* tetragonal rutile SnO2, Ga dopant on a Sn site, charge 0, spin 1/2, about C2v symmetry, nucleus: Sn with 6 O at 2.02 to 2.19 Å, 2.19 Å from the atom with the most spin, mean of 2 alike: HSE (remark: the isotropic part lacks core polarization) isotropic component of the tin-119 hyperfine tensor 120 MHz, ¹¹⁹Sn dipolar hyperfine coupling T (A∥ = a_iso + 2T) 6.36 MHz
* near-surface H diffusion into the Si-terminated IrSi(011) slab, axes b < a < c, the most weakly bound atom of an adsorbed layer of 10.2 H atoms/nm² (8 per cell), with the others left on the surface, from its most stable site on the surface to that up to 2.15 Å deep: RPBE on rescaled rev-vdW-DF2 geometries (remark: not checked against measurements) ZPE-uncorrected overall barrier 1.45 eV
* the gas-phase dissociation GaMe2(iPr)⁻ → GaMe2⁻ + iPr: ωB97M-V//ωB97X-D3(BJ) (remark: not checked against measurements; the ion is at best metastable) dissociation energy D_0 1.76 eV
* Ru at the Σ5 (310)[001] symmetric tilt boundary in body-centred cubic Mo, substituting for Mo, 1.27 solute atoms per nm²: LAK + Landauer transport (remark: the same calculation in r2SCAN missed its lab check on pure metals' clean boundaries; may not be converged) solute-induced increase in specific grain boundary resistance 0.030 fΩ m², resistance-area product 0.734 fΩ m², electron reflection coefficient R (mean) 46.4 %, area-normalised Landauer conductance, G/A 0.6332 ×10¹⁵ S/m²
* amorphous Al2O3 with 7.2 OH per nm², reaction O-H* + WOCl4 → O-WOCl3* + HCl, 1.11 nm² cell: r²SCAN+rVV10 (remark: this method missed its lab check on barriers; a higher saddle may lie on the way; includes a surface proton's move; one patch of a glass that a learned potential made; other bonds change too; the slab has a lower form) E_a from the adsorbed state 0.41 eV
* clean Ru(0001) surface, C atom (bonded to 2 H, N and C; C-N 1.45 Å, C-C 1.53 Å) of intact adsorbed Hf(NEtMe)4, coverage 0.63 per nm²: r²SCAN ΔSCF on r²SCAN+rVV10 geometries (remark: not checked against measurements) initial-state part of the C 1s shift (relative to C bonded to 2 H, N and C in gaseous Hf(NEtMe)4, after adding the adsorbate-free surface's work function) 1.72 eV
* gas-phase reaction BiH2(iBu) → BiH + isobutane: PBE0-D3(BJ) absolute value of the TS imaginary frequency 1202 cm-1, breaking Bi-H bond length in the transition state 1.814 Å, breaking Bi-C bond length in the transition state 2.532 Å, forming C-H bond length in the transition state 1.551 Å
* amorphous In-Ga-Zn oxide (In:Ga:Zn = 1:4:1), Zn atom (bonded to 5 O; to 4 O without the defect; 3.94 Å from the defect) at an O vacancy holding two H (charge +2; as one H on metal and a hydroxyl; the missing O was bonded to 1 In and 2 Ga; nearest metals Ga at 1.6 Å, Ga at 2.0 Å, In at 2.6 Å, Ga at 3.2 Å and Ga at 3.3 Å): r²SCAN (remark: such values missed their lab check; a learned potential made the glass) C_Q(⁶⁷Zn) -21.5 MHz, η (EFG) 0.43
* HfO2 [Pca21], Mg dopant on a Hf site next to a C dopant on an O site, in its lowest form at each charge: DD-r²SCAN (remark: the supercell may bias an open shell's anisotropy; not checked against measurements) minimum principal component of the elastic dipole tensor, charge state +1, Fermi level at the valence band maximum (positive for expansion) -6.2 eV, intermediate principal double-force moment of the defect (elastic dipole, positive = expansive), charge +1, Fermi level at the top of the valence band 3.3 eV, highest elastic dipole principal value for the defect with charge +1, Fermi level at the top of the valence band (expansion positive) 9.2 eV
* hydrogenated amorphous silicon carbonitride (SiCN:H) with 39% H (modelled as Si36N22C28H54), reaction Si-C + HF → Si-F + H-C of one molecule with one Si-C bond, at one 1.92 Å bond picked for a low transition state, with the attacked Si bonded to 2 N and 2 C, and the leaving C to 1 H and 3 Si at angles of 93°, 102° and 146° to the bond: rev-vdW-DF2 on r²SCAN+rVV10 geometries (remark: barely checked against measurements; the glass is a bond-switching model; probably about 0.2 eV too low, to judge by coupled cluster on molecules) barrier height ΔE‡ relative to the infinitely separated molecule and glass 0.23 eV, energy barrier relative to the most stable pre-reaction complex at the bond 0.55 eV
* the reaction Al(N(CH3)2)3* → Al(N(CH3)2)2* + N(CH3)2* on Al/Sc-terminated Al3Sc(111): r²SCAN+rVV10//rev-vdW-DF2 (remark: the same calculation in rev-vdW-DF2 missed its lab check) energy barrier for the surface reaction from the adsorbed initial state 0.51 eV, energy of the activated complex relative to the reactant in the gas phase -1.62 eV
* gaseous AlH2(NEtMe2)⁻, anion of: (ethyldimethylamine)dihydridoaluminium: ωB97M-V//ωB97X-D3(BJ) ground-state 2S + 1 value 1
* amorphous In-Ga-Zn oxide (In:Ga:Zn = 1:1:4), Zn atom (bonded to 3 O and 1 H; to 4 O without the defect; 1.77 Å from the defect) at an O vacancy holding one H (charge +1; as H on metal; the missing O was bonded to 1 In, 1 Ga and 2 Zn; nearest metals Ga at 1.9 Å, Zn at 2.0 Å, In at 2.5 Å, Zn at 2.6 Å and Zn at 3.3 Å): LAK on r²SCAN geometries (remark: such values missed their lab check; a learned potential made the glass) C_Q(⁶⁷Zn) 19.6 MHz
* the coincidence interface of Cu(111) with Ta-terminated trigonal Ta2N(0001), matched at 13:9 surface cells, rotated by 13.9°, Ta2N strained by -1.2% and -1.2%: RPBE (remark: not checked against measurements; an idealized interface) W_cl inside Cu (interfacial Cu layer stays attached) 2.00 J m⁻²
* HfH adsorbed on the Hf/N termination of HfN(100): rev-vdW-DF2 (remark: this method missed its lab check) formation energy from bulk Hf and gaseous H2 1.25 eV
* CH3 adsorbed on Si-terminated ZrSi2(021) (axes c < a < b): detailed balance with unit sticking on rev-vdW-DF2 (remark: this method missed its lab check on binding energies) log10(k_des/s⁻¹) at 200 °C -12.3, log10(k_des/s⁻¹) at 300 °C -7.3, log10(k_des/s⁻¹) at 400 °C -3.8
* ZnInGaO4 [R3m], Sc dopant on a Ga site, ordered model, neutral, 1e20 defects/cm³, averaged over directions: HSE06 (partly with r²SCAN force constants) + T-matrix and Boltzmann transport (remark: the same calculation in r2SCAN missed its lab check; the real, disordered material conducts heat much less well) lattice thermal conductivity κ_L at 200 K 43.3 W/m-K, lattice thermal conductivity κ_L at 400 K 17.5 W/m-K, lattice thermal conductivity κ_L at 600 K 10.9 W/m-K
* zinc blende SiGe, Cu dopant on a Si site, an ordered alloy, charge 0, spin 1/2, about Cs symmetry, nucleus: Ge with 1 Cu at 2.33 Å and 3 Si at 2.38 to 2.41 Å, 3.85 Å from the atom with the most spin: HSE (remark: not the lowest state that a search found; not HSE06's ground state; probably depends on the cell's size; a mean over unlike nuclei or directions; sensitive to the k-mesh) local spin population from Voronoi analysis 0.087 electrons, atomic s spin population ρ_s (PAW sphere) 0.009 electrons, p-orbital spin population in the atom's PAW sphere 0.047 electrons, d-orbital spin population in the atom's PAW sphere 0.002 electrons
* clean strained Si(001)-(2×1), ε_∥ = +3.0%, reaction SiH3CH3(g) → SiH2CH3* + H* (dissociative adsorption) at the two atoms of one dimer (bare Si and bare Si), 2.51 nm² cell: RPBE//r²SCAN+rVV10 (remark: r2SCAN+rVV10 missed its lab check on barriers) activation barrier from the adsorbed state 0.13 eV, E_TS relative to separated reactants 0.17 eV, reverse reaction barrier 1.91 eV, overall activation energy, largest rise from any state to a later one 0.17 eV
* the gas-phase abstraction BCl3 + H → BCl2 + HCl: collision-limit rate theory on CCSD(T)//ωB97X-D3(BJ) (remark: this method's rates of abstraction were about tenfold off measurements; no saddle was found, and the real rate may be far lower) log10 of an upper bound on the high-pressure-limit rate coefficient in cm³ molecule⁻¹ s⁻¹ at 100 °C -15.2, log10 of an upper bound on the high-pressure-limit rate coefficient in cm³ molecule⁻¹ s⁻¹ at 200 °C -13.4, log10 of an upper bound on the high-pressure-limit rate coefficient in cm³ molecule⁻¹ s⁻¹ at 300 °C -12.2, log10 of an upper bound on the high-pressure-limit rate coefficient in cm³ molecule⁻¹ s⁻¹ at 400 °C -11.4
* neutral Zn atom interacting with a neutral Sn atom in vacuum, lowest electronic state found: scalar-relativistic r²SCAN E(HOMO) at a distance of 1.3 Å -5.53 eV, E(HOMO) at a distance of 1.4 Å -5.66 eV, E(HOMO) at a distance of 1.5 Å -5.68 eV, E(HOMO) at a distance of 1.6 Å -5.49 eV, E(HOMO) at a distance of 1.8 Å -5.18 eV, E(HOMO) at a distance of 2 Å -4.94 eV
* the gas-phase reaction Be(OMe)2 → BeH(OMe) + HCHO: ωB97M(2)//PBE0-D3(BJ) (remark: not checked against measurements) ΔH‡_298K for a single step 217.3 kJ mol⁻¹
* YAlGe [Cmcm], r2SCAN structure, axes a < c < b: r²SCAN areal ballistic conductance for transport normal to the (001) plane 0.333 ×10¹⁵ S/m², areal ballistic conductance for transport normal to the (100) plane 0.460 ×10¹⁵ S/m², areal ballistic conductance for transport normal to the (010) plane 0.271 ×10¹⁵ S/m², areal ballistic conductance for transport normal to the (110) plane 0.440 ×10¹⁵ S/m², areal ballistic conductance for transport normal to the (101) plane 0.411 ×10¹⁵ S/m², areal ballistic conductance for transport normal to the (011) plane 0.328 ×10¹⁵ S/m²
* amorphous In-Ga-Zn-O (In:Ga:Zn = 3:2:1), O atom (bonded to 2 Ga and 1 Zn; to 1 In, 2 Ga and 1 Zn without the defect; 2.34 Å from the defect) at an O vacancy (charge 0; the missing O was bonded to 2 In and 2 Ga; nearest metals In at 2.1 Å, In at 2.1 Å, Ga at 2.1 Å, Ga at 2.4 Å and In at 3.5 Å): r²SCAN (remark: not checked against measurements; a learned potential made the glass; with the core hole its sign may differ) initial-state O 1s core-level binding energy shift relative to the O average in the defect-free film 0.28 eV, O 1s BE shift (initial state only, same atom, defective minus pristine) 0.13 eV